Simulation summary

HSE gives Ta substituting for Cu in red copper oxide (Cu2O) (space group Pn-3m) (remark: a charge may not be stable) a highest stable charge of 3 e.
DD-RSH-CAM gives W on Ti's site in anatase TiO2 (space group I41/amd) (remark: a further charge may be stable) a highest stable charge of 2 e and a lowest stable charge of 0.00 e.
DD-RSH-CAM gives S substituting for As in gallium monoarsenide (GaAs) (remark: this method missed its lab check) a highest stable charge of 1 e and a lowest stable charge of 0.00 e.
HSE predicts that an interstitial P atom in lead zirconate titanate 50/50 (Pb2ZrTiO6) (space group R3m) (remark: a lower state may be missing; a further charge may be stable; this method missed its lab check) has a highest stable charge of 5 e.
r2SCAN with HSE06 band edges gives Co on Zr's site in HfZrO4 (space group Cmmm) (remark: a further charge may be stable; this method missed its lab check) a highest stable charge of 2 e.
r2SCAN+rVV10 with HSE06 band edges gives Si on In's site in In3AlAs4 (space group P-43m) (an ordered alloy) (remark: this method missed its lab check) a highest stable charge of 1 e and a lowest stable charge of 0.00 e.
DD-RSH-CAM predicts that H on Te's site in α-GeTe (space group R3m) (remark: a further charge may be stable; this method missed its lab check) has a highest stable charge of 0.00 e and a lowest stable charge of -1 e.
r2SCAN with HSE06 band edges gives C substituting for O in A-lanthanum sesquioxide (substitutional site 1a, first coordination shell 6 × La and 6 × O, average site-to-neighbour distance 2.94 Å) (remark: a further charge may be stable) a highest stable charge of 6 e and a lowest stable charge of -2 e.